DFT results

| compound | space group | system | method | remark | ionization energy [eV] |
|---|---|---|---|---|---|
| CsRbPdSe2 | Imm2 | (100) surface, 11.5 Å film | HISS | - | 2.74 |
| orthorhombic antiperovskite Ba3GeO(100) surface | - | 7.5 Å film | r²SCAN+rVV10 | - | 1.91 |
| CuSiAsS(11-20) surface | R3m | 7.5 Å film | LDA | - | 5.43 |
| PdSnS(010) surface | Pca21 | 12.2 Å film | SCAN+rVV10 | doubtful: this method may have relaxed the cell to another structure than the given one | 4.86 |